Simulation summary

an O vacancy with added H near the interface of amorphous La2O3 on amorphous HfO2, 0.5 Å into the amorphous HfO2 from interface 1
functional: TASK
remark: one site in one model; the passivant doesn't stay bonded at the defect; includes a wider rearrangement of the stack; the same calculation in HSE06 missed its lab check
defect level (+3/+1) above E_V of a-La2O3: 1.57 eV

a-La2O3/a-SiO2 interface with a nearby oxygen vacancy, 0.3 Å into the amorphous SiO2 from interface 1
functional: r²SCAN
remark: one site in one model; a metastable level in HSE06; the same calculation in HSE06 missed its lab check
defect level (+2/+1) above E_V of a-La2O3: 1.99 eV
defect level (+1/0) above E_V of a-La2O3: 1.60 eV